Simulation summary

## a single S adatom on Au(111)
transition-state theory on RPBE with r²SCAN+rVV10's prefactor results
remark: the same calculation in r2SCAN+rVV10 missed its lab check on barriers
per-path rate constant for hopping in the lowest-barrier direction at 25 °C: 140000 s⁻¹
per-path rate constant for hopping in the lowest-barrier direction at 100 °C: 4.8e+06 s⁻¹
per-path rate constant for hopping in the lowest-barrier direction at 250 °C: 2.6e+08 s⁻¹
per-path rate constant for hopping in the lowest-barrier direction at 400 °C: 2.5e+09 s⁻¹

## Sn_1 on Ru(0001)
transition-state theory on RPBE with r²SCAN+rVV10's prefactor results
remark: the same calculation in r2SCAN+rVV10 missed its lab check on barriers; only a scale, as the barrier is under 3 kT
per-path rate constant for hopping in the lowest-barrier direction at 100 °C: 1.3e+11 s⁻¹
per-path rate constant for hopping in the lowest-barrier direction at 250 °C: 2.6e+11 s⁻¹
per-path rate constant for hopping in the lowest-barrier direction at 400 °C: 3.9e+11 s⁻¹

## lone cobalt atom on copper (100) carrying 25% of a monolayer of carbon
transition-state theory on PBEsol with r²SCAN+rVV10's prefactor results
remark: not checked against measurements; the added element's arrangement is assumed
per-path rate constant for hopping in the lowest-barrier direction at 25 °C: 2000 s⁻¹
per-path rate constant for hopping in the lowest-barrier direction at 100 °C: 150000 s⁻¹
per-path rate constant for hopping in the lowest-barrier direction at 250 °C: 2e+07 s⁻¹
per-path rate constant for hopping in the lowest-barrier direction at 400 °C: 3.1e+08 s⁻¹

## a single Ni adatom on Ir(111) under 3% of biaxial compression
transition-state theory on RPBE with r²SCAN+rVV10's prefactor results
remark: not checked against measurements
per-path rate constant for hopping in the lowest-barrier direction at 25 °C: 1.5e+09 s⁻¹
per-path rate constant for hopping in the lowest-barrier direction at 100 °C: 6.7e+09 s⁻¹
per-path rate constant for hopping in the lowest-barrier direction at 250 °C: 3.8e+10 s⁻¹
per-path rate constant for hopping in the lowest-barrier direction at 400 °C: 9.9e+10 s⁻¹

## single V atom adsorbed on monolayer 1T-ZrS2
transition-state theory on rev-vdW-DF2 with r²SCAN+rVV10's prefactor results
remark: the same calculation in r2SCAN+rVV10 missed its lab check on barriers
per-path rate constant for hopping in the lowest-barrier direction at 25 °C: 1.2e-05 s⁻¹
per-path rate constant for hopping in the lowest-barrier direction at 100 °C: 0.041 s⁻¹
per-path rate constant for hopping in the lowest-barrier direction at 250 °C: 470 s⁻¹
per-path rate constant for hopping in the lowest-barrier direction at 400 °C: 83000 s⁻¹

## individual Si atom on an uncovered RuO2(110) substrate
transition-state theory on rev-vdW-DF2 results
remark: the same calculation in r2SCAN+rVV10 missed its lab check on barriers
per-path rate constant for hopping in the lowest-barrier direction at 25 °C: 8500 s⁻¹
per-path rate constant for hopping in the lowest-barrier direction at 100 °C: 450000 s⁻¹
per-path rate constant for hopping in the lowest-barrier direction at 250 °C: 4.1e+07 s⁻¹
per-path rate constant for hopping in the lowest-barrier direction at 400 °C: 5.1e+08 s⁻¹

## single W adatom on Rh(111) with both in-plane lattice constants reduced by 3%
transition-state theory on RPBE with PBEsol's prefactor results
remark: not checked against measurements
per-path rate constant for hopping in the lowest-barrier direction at 25 °C: 5.6e+06 s⁻¹
per-path rate constant for hopping in the lowest-barrier direction at 100 °C: 7.9e+07 s⁻¹
per-path rate constant for hopping in the lowest-barrier direction at 250 °C: 1.6e+09 s⁻¹
per-path rate constant for hopping in the lowest-barrier direction at 400 °C: 8.7e+09 s⁻¹

## Co monomer on Ta(110) with a quarter of the first-layer atoms replaced by Ga
transition-state theory on r²SCAN+rVV10 results
remark: not checked against measurements; the added element's arrangement is assumed
per-path rate constant for hopping in the lowest-barrier direction at 25 °C: 0.00011 s⁻¹
per-path rate constant for hopping in the lowest-barrier direction at 100 °C: 0.25 s⁻¹
per-path rate constant for hopping in the lowest-barrier direction at 250 °C: 1800 s⁻¹
per-path rate constant for hopping in the lowest-barrier direction at 400 °C: 250000 s⁻¹

## one Au adatom on Si(111):Cl (one Cl on each surface Si)
transition-state theory on HSE06//r²SCAN+rVV10 with r²SCAN+rVV10's prefactor results
remark: the same calculation in r2SCAN+rVV10 missed its lab check on barriers; the adatom is metastable, as it's lower once it enters or rearranges the surface; may depend on the cell and k-mesh; only a scale, as the barrier is under 3 kT
per-path rate constant for hopping in the lowest-barrier direction at 250 °C: 4.8e+10 s⁻¹
per-path rate constant for hopping in the lowest-barrier direction at 400 °C: 9e+10 s⁻¹

## Rh_1 on Zn(0001)
transition-state theory on PBEsol results
remark: the same calculation in r2SCAN+rVV10 missed its lab check on barriers; the adatom is partly embedded, or the surface buckles under it; the prefactor is assumed, and may be tenfold off
per-path rate constant for hopping in the lowest-barrier direction at 25 °C: 2.6e+06 s⁻¹
per-path rate constant for hopping in the lowest-barrier direction at 100 °C: 6.3e+07 s⁻¹
per-path rate constant for hopping in the lowest-barrier direction at 250 °C: 2.5e+09 s⁻¹
per-path rate constant for hopping in the lowest-barrier direction at 400 °C: 2.1e+10 s⁻¹

## lone Cu atom adsorbed on Al(111) with both in-plane lattice constants expanded by 1.5%
transition-state theory on PBEsol with r²SCAN+rVV10's prefactor results
remark: not checked against measurements; only a scale, as the barrier is under 3 kT
per-path rate constant for hopping in the lowest-barrier direction at 25 °C: 7.7e+11 s⁻¹
per-path rate constant for hopping in the lowest-barrier direction at 100 °C: 1e+12 s⁻¹
per-path rate constant for hopping in the lowest-barrier direction at 250 °C: 1.3e+12 s⁻¹
per-path rate constant for hopping in the lowest-barrier direction at 400 °C: 1.6e+12 s⁻¹

## single Pb atom adsorbed on monolayer 1T-PtSe2
transition-state theory on rev-vdW-DF2 with r²SCAN+rVV10's prefactor results
remark: the same calculation in r2SCAN+rVV10 missed its lab check on barriers; only a scale, as the barrier is under 3 kT
per-path rate constant for hopping in the lowest-barrier direction at 250 °C: 7.1e+10 s⁻¹
per-path rate constant for hopping in the lowest-barrier direction at 400 °C: 1.3e+11 s⁻¹

## individual In atom on an uncovered GaN(10-10) substrate
transition-state theory on PBEsol results
remark: the same calculation in r2SCAN+rVV10 missed its lab check on barriers; the prefactor is assumed, and may be tenfold off
per-path rate constant for hopping in the lowest-barrier direction at 25 °C: 2.1e+09 s⁻¹
per-path rate constant for hopping in the lowest-barrier direction at 100 °C: 1.3e+10 s⁻¹
per-path rate constant for hopping in the lowest-barrier direction at 250 °C: 1.2e+11 s⁻¹
per-path rate constant for hopping in the lowest-barrier direction at 400 °C: 4.1e+11 s⁻¹

## a single P adatom on W(100)
transition-state theory on RPBE with r²SCAN+rVV10's prefactor results
remark: the same calculation in r2SCAN+rVV10 missed its lab check on barriers
per-path rate constant for hopping in the lowest-barrier direction at 25 °C: 5.4e-16 s⁻¹
per-path rate constant for hopping in the lowest-barrier direction at 100 °C: 2.5e-10 s⁻¹
per-path rate constant for hopping in the lowest-barrier direction at 250 °C: 0.00073 s⁻¹
per-path rate constant for hopping in the lowest-barrier direction at 400 °C: 2.8 s⁻¹

## single Au atom adsorbed on monolayer 1T-HfS2
transition-state theory on r²SCAN+rVV10 results
remark: this method missed its lab check on barriers; may depend on the cell and k-mesh
per-path rate constant for hopping in the lowest-barrier direction at 25 °C: 9.3e+09 s⁻¹
per-path rate constant for hopping in the lowest-barrier direction at 100 °C: 3e+10 s⁻¹
per-path rate constant for hopping in the lowest-barrier direction at 250 °C: 1.2e+11 s⁻¹